Simulation summary

compound, symmetry, method, remark, mixing enthalpy with respect to Cm Hf2CoNi3Si4 and Cm Hf2CoPt3Si4 [meV atom⁻¹]
monoclinic CoHf2Ni2PtSi4, Cm, PBE, doubtful: it includes the strain energy of another functional's geometry, -1.968
monoclinic CoHf2NiPt2Si4, Cm, r2SCAN, doubtful: it includes the strain energy of another functional's geometry, -7.934